DFT results

bare TiN(100), surface Ti atom (bonded to H and 5 N; 0.1 Å above the adsorbate-free surface's top heavy atom) beside reacted HF (split into F (on Ti) and H (on Ti)), coverage 0.86 per nm²
functional: r2SCAN ΔSCF on r2SCAN+rVV10 geometries
remark: its lab check passed, but had no case like this; its calibration, in a metal, may not carry over; other products may be lower
Ti 2p3/2 core-level binding energy (CLBE, Fermi-level reference, aligned to one measured peak): 455.03 eV

bare C54-TiSi2(001), surface Ti atom (bonded to 2 H and 7 Si; level with the adsorbate-free surface's top heavy atom) beside intact adsorbed trisilylamine, coverage 0.64 per nm²
functional: r2SCAN ΔSCF on r2SCAN+rVV10 geometries
remark: its lab check passed, but had no case like this; the thin slab distorts; the surface is metastable, as it has a lower form; its calibration, in a metal, may not carry over; at best metastable, as a reacted form is lower; a bond of the surface opens
Ti 2p3/2 core-level binding energy (CLBE, Fermi-level reference, aligned to one measured peak): 453.96 eV

amorphous HfO2 capacitor with TiN(001) electrodes and 5.2 excess O atoms per nm², Ti atom (bonded to 5 N at 1.99 to 2.25 Å and 1 O at 2.06 Å; bonded to the added N; in the electrode's outer plane) at interstitial N (1.2 Å outside the electrode's outer plane) in a stack
functional: PBEsol ΔSCF on r2SCAN geometries
remark: atoms' shifts narrowly missed their lab check; one small model of the interface; the stack has a lower, rebuilt form; includes a wider rearrangement of the stack
Ti 2p3/2 core-electron binding energy (CEBE) from the Fermi level, with one-line calibration to experiment: 456.02 eV
Ti 2p BE shift vs. the mean BE inside the defect-free electrode: 0.52 eV
initial-state Ti 2p CLS vs. the mean electrode-interior line without the defect: 0.33 eV
Ti 2p final-state shift vs. the mean peak position in the electrode interior in the absence of the defect: 0.19 eV

(001)-oriented anatase TiO2 after surface hydroxylation (4.7 × 10¹⁴ terminal OH groups/cm²), surface Ti atom (bonded to 4 O, and to 2 F of the adsorbate; 1.6 Å below the adsorbate-free surface's top heavy atom; one of 2 alike) beside reacted MoF6 (split into F5MoO (with O from the slab, on Ti) and F (on Ti)), coverage 0.78 per nm²
functional: r2SCAN ΔSCF on r2SCAN+rVV10 geometries
remark: its lab check passed, but had no case like this; the real surface's full reconstruction is left out; its calibration, in a metal, may not carry over; other products may be lower; less sure for a transition metal in a compound
Ti 2p3/2 core-electron binding energy (CEBE) from the adsorbate-free substrate's vacuum level on a scale anchored to one measured line: 463.73 eV